First-principles data

We ran BLYP on WHfTiO₆ (P1) (remark: doubtful: it includes the strain energy of another functional's geometry) and found that its E_f is -2.8 eV per atom.
When ZrSiC₂ (P6₃mc) is calculated with PET-OMAD-S (machine-learned potential), the E_f is 0.0 eV per atom.